Computed values

Compound, Space group, Case, Theory, Calculated largest energy gap near the Fermi level [eV], Calculated ε(lowest unoccupied) − ε(highest occupied) [eV], net spin magnetic moment per cell [μB], Maximum local spin moment [μB]
AlC2KO6, No. 148, "N replacing O, 4.17% N doping", DFT-HSE06, 3.834, 3.834, 1, 0.462